Simulation summary

| Formula | Space group | Case | Method | Remark | Result |
|---|---|---|---|---|---|
| vacancy of Pt beside an adatom of H in free-standing monolayer 1T-PtSe2 | - | - | r2SCAN+rVV10 | an unsure charge correction; such values missed their lab check | (-/2-) double acceptor level above the valence band 2.16 eV; (-/2-) double acceptor level below the conduction band -0.59 eV; ε(-1/-2) vs. vacuum -3.79 eV |
| alpha-Al2O3 | - | defect pair of magnesium replacing aluminum and zinc replacing aluminum, charge +1, spin 3/2, about C1 symmetry, nucleus: Mg with 6 O at 1.93 to 2.33 Å, part of the defect, 2.33 Å from the atom with the most spin | PBEsol on HSE06 geometries | the isotropic part lacks core polarization | ²⁵Mg Fermi contact term a_iso 0.68 MHz; b(²⁵Mg) = (A∥ − a)/2 -0.20 MHz |
| α-cristobalite SiO2(101) with 4.9 single silanols per nm² | - | reaction O-TiBr3* + H2O → O-TiBr2(OH)* + HBr (co-reactant's ligand exchange; following O-H* + TiBr4 → O-TiBr3* + HBr; the grafted Ti is bonded to one O of the surface), 1.63 nm² cell | HSE06-D3(BJ)//r2SCAN+rVV10 | - | E_LUMO of the reacted slab vs. vacuum (any gas-phase product removed) -3.55 eV |
| an O vacancy near the interface of amorphous SiO2 on monolayer MoS2 | - | 4.5 Å into the amorphous SiO2 from interface 1, total charge 0, reaction: Si-Si + H2O → Si-OH + H-Si | HISS | one path at one site in one model; may include a change elsewhere in the stack; the reactants have a lower arrangement; not checked against measurements | EIS relative to neutral site + H2O(g) -0.33 eV |
| the reaction Ir(MeCp)(cod)* → Ir(cyclo[C(CH2)CHCHCHCH])(cod)* + H* on Ir(111) precovered with 7.4 O per nm² | - | 1.61 nm² cell, cod: 1,5-cyclooctadiene | RPBE//rev-vdW-DF2 | any barrier to entering the layer is left out | TS energy vs. gas-phase reactant 1.85 eV |
| gas-phase dissociative ionization e⁻ + SeMe(OSiMe3) → SeMe⁺ + OSiMe3 + 2 e⁻ | - | - | B2GP-PLYP-D3(BJ)//ωB97X-D3(BJ) | not checked against measurements | reaction threshold energy from thermochemistry at 0 K 11.65 eV |
| clean bixbyite In2O3(111) surface | - | etch step *InCl2 + HCl(g) → *InCl2-Cl + H (on 1 O) (HCl splitting its H-Cl bond; once the site has reacted with 2 HCl), 1.78 nm² surface cell | rev-vdW-DF2//r2SCAN+rVV10 | not checked against measurements; the reference surface relaxed to a lower form | barrier height ΔE‡ above the adsorbed pre-reaction complex 0.17 eV; ETS (relative to separated reactants) -0.36 eV |
| [Ce(C2H5NO2)2(OH)2(H2O)4]²⁺ in aqueous solution | - | dodecahedral, singlet, ligand bound by 2 carboxyl O, protonated at amine N ×2; ligand, in any protonation state: glycinate | B3LYP-D4/C-PCM with no outer waters | - | bond distance between the cerium centre and the carboxyl O donor atom 2.414 Å; length of the shortest Ce–OH bond 2.113 Å; length of the longest cerium–hydroxide bond 2.125 Å; min. Ce–water bond length 2.565 Å; longest Ce–water bond distance 2.716 Å |
| β-Si3N4(0001) slab covered with 6.0 F/nm² and 6.0 NH/nm² | - | etch step (*N)SiF3 + HCl(g) → *NH + SiClF3(g) (HCl breaking the last Si-N back bond; once the site has reacted with 2 HF), 1.50 nm² surface cell | transition-state theory on HSE06-D3(BJ)//r2SCAN+rVV10 with a CCSD(T) cluster correction | r2SCAN+rVV10 missed its lab check on barriers | log10 of the elementary-step rate per free surface site in s⁻¹ from the gas at p = 1 Torr and T = 25 °C -20.5; log10 of the elementary-step rate per free surface site in s⁻¹ from the gas at p = 1 Torr and T = 250 °C -10.7; log10 of the elementary-step rate per free surface site in s⁻¹ from the gas at p = 1 Torr and T = 600 °C -5.5; log10 of the rate constant in s⁻¹ for reaction from the adsorbed state at 25 °C -15.7; log10 of the rate constant in s⁻¹ for reaction from the adsorbed state at 250 °C -4.3; log10 of the rate constant in s⁻¹ for reaction from the adsorbed state at 600 °C 1.7 |
| hydroxyl-covered monoclinic ZrO2(-111) with a bridging OH density of 4.5 × 10¹⁴ cm⁻² | - | surface O atom (bonded to Zr, and to Hf of the adsorbate; accepting an H bond from O; 0.4 Å above the adsorbate-free surface's top heavy atom) beside the adsorbed product of the step O-Hf(NEtMe)3* + H2O → O-Hf(NEtMe)2(OH)* + HNEtMe (earlier: Hf(NEtMe)4 binds at O-H and loses NEtMe as HNEtMe), θ = 0.75 nm⁻² | r2SCAN ΔSCF on r2SCAN+rVV10 geometries | its lab check passed, but had no case like this; the product may have lower forms | O 1s core-level binding energy (CLBE, from the surface's pre-adsorption vacuum level, aligned to one measured peak) 534.54 eV; ΔBE(O 1s) vs. the substrate peak -0.12 eV; initial-state contribution to the O 1s core-level shift relative to the substrate peak -0.21 eV; core-hole screening contribution to the O 1s BE shift relative to the substrate signal 0.09 eV |
| elementary step Si2H6* → SiH3SiH2* + H* on CoSi(100) (Co/Si termination) precovered with 1.9 cyclopentadienyl (Cp) per nm² | - | surface cell area 1.56 nm² | r2SCAN+rVV10//rev-vdW-DF2 | the same calculation in rev-vdW-DF2 missed its lab check on clean surfaces' barriers; the slab's lower magnetic state isn't used | activation energy of the reverse reaction from the separately adsorbed products 0.74 eV; TS energy vs. gas-phase reactant -2.52 eV |
| the gas-phase silylation Zr(N(CH3)2)4 + Si2H6 → Zr(N(CH3)2)3(SiH3) + SiH3N(CH3)2 | - | - | r2SCAN-D4//ωB97X-D3(BJ) | not checked against measurements | ΔH of reaction at 298 K 35.6 kJ mol⁻¹ |
| indium gallium zinc oxide InGaZnO4 | P2/m | technetium replacing gallium, Ga and Zn ordered in rows, charge +1, spin 3/2, about Cs symmetry, nucleus: In with 6 O at 2.13 to 2.23 Å, 3.66 Å from the atom with the most spin, mean of 2 alike | DFT-HSE06 | the isotropic part lacks core polarization | Fermi contact hyperfine parameter a of ¹¹⁵In 19.1 MHz; axial component of the ¹¹⁵In hyperfine tensor, (A∥ − a_iso)/2 1.32 MHz |
| Co(0001) surface carrying 1.6 adsorbed chlorine atoms per nm², with no termination before adsorption | - | reaction HCl(g) → Cl(surface) + 1/2 H2(g), 0.63 nm² surface cell | RPBE//r2SCAN+rVV10 | r2SCAN+rVV10 missed its lab check | mean ΔE_rxn from zero up to this coverage -0.99 eV |
| cluster of 6 Pd atoms on the bare AlN(10-10) surface | - | not reacted with the substrate | DFT-PBEsol | the same calculation in r2SCAN+rVV10 missed its lab check; a larger cell may hold a lower, longer shape | energy difference between heaped or upright and flat-lying structures (former minus latter) 0.29 eV |
| Ta2O5 with an amorphous structure | - | one Ne atom, at one cell's bottleneck, in a ring of 5 Ta and 5 O atoms, centred 1.72 Å from the nearest atom of the undisturbed glass, closest contact Ne to O 2.23 Å | PBE0-D3(BJ) on r2SCAN+rVV10 geometries | not checked against measurements; a learned potential made the glass; the top is approximate, as no saddle converged | permeation barrier (highest point on the lowest-barrier path through the glass, relative to the free gas) 1.48 eV; Ea for diffusion (highest transition state on the easiest route through the glass vs. the most stable site) 1.46 eV |
| a-GaZnO (Ga:Zn = 1:1) | - | O atom (neighbours Ga at 1.83 Å (which has 4 O), Ga at 1.88 Å (4 O), Ga at 1.90 Å (4 O)), quenched structure 6, no defects, broadening of 1 eV, energy axis shifted so the ZnO peak matches experiment | r2SCAN with a full core hole | not checked against measurements; a learned potential made the glass | O K-edge absorption cross section at the 1st of 3 peaks 1.03 Mb; O K-edge XAS peak cross-section (peak 2 of 3) 0.78 Mb; O K-edge absorption cross section at the 3rd of 3 peaks 0.97 Mb |
| TiSi2O6 with an amorphous structure | - | reaction Si-O + NH3 → Si-NH2 + H-O of one molecule with one Si-O bond, at one 1.64 Å bond between the attacked Si (bonded to 4 O) and the leaving O (bonded to 1 Si and 1 Ti, bond angle 140°), selected for its low transition state | PBE0-D3(BJ) on r2SCAN+rVV10 geometries | barely checked against measurements; a learned potential made the glass; other bonds change too; probably about 0.2 eV too low, to judge by coupled cluster on molecules; the search is unsure in glasses with a metal; includes the molecule's move from another atom, where it may react more easily | activation energy Ea from the lowest-energy pre-reaction state at the bond 0.99 eV |
| zinc-blende ZnS | F-43m | Cl on S's site next to a vacancy of Zn, charge -1, atom: Cl with 3 Zn at 2.44 Å, part of the defect | PBEsol ΔSCF on r2SCAN geometries | such values missed their lab check, which had only other elements | Cl 2p binding energy minus that of chlorine substituting for sulfur in charge state +1 -0.97 eV |
| a shorted capacitor of wurtzite ZnO (0001) between C-ended TiC(111) electrodes | - | 8 cation planes thick, rock-salt TiC strained to fit the film, abrupt single-domain model | r2SCAN+rVV10 | this method missed its lab check; the electrode is strained by up to 5.7%; an electrode reconstructed; sensitive to the k-mesh; a band edge is near the Fermi level in r2SCAN+rVV10, so carriers may spill into the film; includes any change in the interface's bonding | ΔφBn on switching P from pointing toward the electrode to pointing away from it -0.86 eV; effective screening length of the electrodes -0.043 Å |
| Cu | Fm-3m | randomly distributed Pt_Cu substitutional defects, concentration of 12.0 per 100 host sites | DFT-PBEsol | - | RMS atomic displacement from lattice sites 0.06 Å; greatest principal strain in any simulation cell with respect to the perfect crystal of equal volume, uncertain by ≤2 points 0.5 % |
| splitting of surface-bound WO2Cl2 into adsorbed WO2Cl and one chlorine adatom on the silicon-terminated (112) face of tetragonal WSi2 precovered with 12.9 oxygen atoms per square nanometer | - | surface cell area 1.24 nm² | harmonic transition-state theory on RPBE//rev-vdW-DF2 | the surface itself rearranges; may include a further rebuilding of the surface; any barrier to entering the layer is left out | log10 of the reactive sticking coefficient at 300 °C, neglecting site blocking by the layer -18.4 |
| amorphous mixed oxide of indium, gallium and zinc in the atomic proportions 2:1:3 | - | O atom (bonded to 1 In and 2 Ga; 3.08 Å from the defect) at an O vacancy (charge +2; the missing O was bonded to 1 In, 1 Ga and 2 Zn; nearest metals Zn at 2.2 Å, Ga at 2.3 Å, Zn at 2.4 Å, In at 2.6 Å and Zn at 3.4 Å) | DFT-r2SCAN | such values missed their lab check; a learned potential made the glass | C_Q (e²qQ/h) of ¹⁷O 5.39 MHz; electric field gradient asymmetry parameter 0.16 |
| an O dangling bond (backed by one Si) near the interface of SiO2 on Si(110) | - | 5.7 Å into the amorphous SiO2 from interface 1, total charge 0, reaction: O-H + H′2 → O-H′ + HH′ | r2SCAN+rVV10 + transition-state theory with a kT/h prefactor | one path at one site in one model; the same calculation in HSE06 missed its lab check | log10 kf (kf in s⁻¹, ZPE-corrected) at 125 °C -20.9; log10 kf (kf in s⁻¹, ZPE-corrected) at 400 °C -6.9; base-10 logarithm of the reverse rate constant (s⁻¹) including zero-point energy at 125 °C -21.0; base-10 logarithm of the reverse rate constant (s⁻¹) including zero-point energy at 400 °C -6.9 |
| GaF3(01-12) at its fivefold site | - | ligand transfer F* + SOCl2 → Cl* + SOFCl, which hands Cl to a top Ga atom (originally bonded to 5 F), 2.01 nm² cell | rev-vdW-DF2//r2SCAN+rVV10 | not checked against measurements | ΔE_min of the bound states found relative to the separated reactants -1.23 eV |
| (110) face of GaAs with no preadsorbed species | - | etch step *AsH + HCl(g) → Cl (on 1 Ga) + *AsH-H (HCl splitting its H-Cl bond; once the site has reacted with 1 HCl), 1.35 nm² surface cell | HSE06-D3(BJ)//r2SCAN+rVV10 | its k-points omit Γ, so the gap may be too wide | calculated band gap of the thin slab before the reaction step, including surface states 2.06 eV; slab HOMO energy vs. vacuum before the reaction step -5.94 eV; E_LUMO (slab, before reaction, vs. vacuum) -3.88 eV; calculated electronic band gap of the thin slab in the transition structure, with surface states included 2.07 eV; calculated thin-slab energy gap with the products still on the surface, taking surface states into account 2.07 eV |
| amorphous GeSe2 | - | reaction Se-Se + H2S → Se-SH + H-Se of one molecule with one Se-Se bond, at one 2.34 Å bond picked for a low transition state, with the attacked Se bonded to 1 Se and 1 Ge, and the leaving Se to 1 Se and 1 Ge at an angle of 102° to the bond, in the product | r2SCAN+rVV10 | a learned potential made the glass | net charge on the attacked Se by Bader partitioning -0.08 e; Bader charge of the leaving selenium -0.21 e; net Bader charge on the reacting molecule's S -0.12 e; transferred-H Bader charge -0.02 e |
| water-only wet etch step on an oxidized Hf nitride surface (cluster HfF3-NHHf(OH)3, Hf-N bond hydrolyzed) | - | microsolvated by 3 additional waters, hydrolysis in pure water | PBE0-D3(BJ)/SMD//B3LYP-D4 | this method missed its lab check; the change with temperature is unreliable; the metal has fewer neighbors than in many solids, so may react far more easily than its film; the metal may hold too few waters; ωB97M-V's barriers on metals are below measured ones; forms with a further bridge, which can be much lower, were left out | base-10 logarithm of the per-bond Eyring rate (s⁻¹) in neat water at 80 °C 4.7; base-10 logarithm of the per-bond Eyring rate (s⁻¹) in neat water at 160 °C 6.5 |
| h-BN | - | boron on the nitrogen site, at the measured lattice, charge +1, spin 1/2, about C1 symmetry, nucleus: B with 3 N at 1.44 to 1.47 Å, 4.14 Å from the atom with the most spin | r2SCAN on HSE06 geometries | the state is in doubt | CQ(¹¹B) 3.64 MHz; integrated spin magnetization in the atom's Voronoi volume 0.011 electrons |
| adatom of nitrogen on the ScSi(010) surface terminated by scandium atoms | - | axis convention c < a < b, Γ_N = 1.7 nm⁻², preferred site | rev-vdW-DF2 | this method missed its lab check on pure metals; run without spin, though it may be magnetic | adsorption energy of N relative to gas-phase NH3 − 3/2 H2 (negative = exothermic) -0.08 eV |
| amorphous mixed oxide of indium, gallium and zinc in the atomic proportions 1:4:1 | - | O atom (neighbours Ga at 1.90 Å (which has 4 O), Zn at 1.99 Å (5 O), Ga at 2.00 Å (3 O); 2.53 Å from the defect) at an O vacancy (charge 0; the missing O was bonded to 3 Ga; nearest metals Ga at 2.2 Å, Ga at 2.3 Å, Ga at 2.3 Å, Zn at 2.8 Å and Ga at 3.1 Å), broadened by 1 eV, energy scale aligned to the experimental peak of ZnO | r2SCAN with half a core hole | such values missed their lab check; a learned potential made the glass; includes a lasting rearrangement of the glass | O K-edge absorption threshold (taken at a cross-section of 0.25 Mb) 531.63 eV; centroid energy of the O K-edge absorption spectrum between 528 and 548 eV 538.60 eV; O K-edge XANES peak energy (peak 1 of 2) 533.6 eV; absorption peak position E_peak at the O K edge (peak 2 of 2) 538.8 eV |
| Si2N2O | Cmc21 | sinoite structure, axes c < b < a, in shear on (001) along [010], other stresses relaxed | DFT-r2SCAN | - | ε⊥ (normal to the slip plane) at shear strain γ = 21% 1.9 %; ε⊥ (normal to the slip plane) at shear strain γ = 22.8% 2.2 %; ε⊥ (normal to the slip plane) at shear strain γ = 23.2% 2.3 %; ε⊥ (normal to the slip plane) at shear strain γ = 23.6% 2.4 %; ε⊥ (normal to the slip plane) at shear strain γ = 24.1% 2.5 %; ε⊥ (normal to the slip plane) at shear strain γ = 24.5% 1.8 % |